Task: estimate the optB88-vdW//rev-vdW-DF2 result for the surface reaction N₂O* → N₂* + O* over Ir(111) in the presence of 3.1 adsorbed acac groups per nm² (1.61 nm² cell, acac: acetylacetonate) (remark: not checked against measurements; an adsorbed state may be short-lived; the layer rearranges into a lower form than its reference; the layer has a lower arrangement that the search missed; the search may have missed a lower arrangement of the layer).
Answer: ΔE of reaction with adsorbates at infinite separation -1.64 eV

Q: What does HSE06-D3(BJ)//r2SCAN+rVV10 give for the etch step (*Si)GeF3 → *SiF + GeF2(g) (GeF2 leaving) on Si(111) with a monolayer of H (one on each outermost Si atom) (periodic slab with a lateral area of 1.15 nm²) (remark: r2SCAN+rVV10 missed its lab check on desorption)?
A: The reaction energy for infinitely separated products is 0.55 eV.